Computed values

Compound, Symmetry, Theory, Result
Ga₈Si, Pmma, r²SCAN, density 5.92 g/cm³; energy above competing phases 139 meV/atom; cohesive energy 2.90 eV/atom; states at Fermi level 0.34 per eV per atom
In₂PdSe₄, I4/m, r2SCAN+rVV10, density 5.94 g/cm³; energy above competing phases 13 meV/atom; cohesive energy 3.51 eV/atom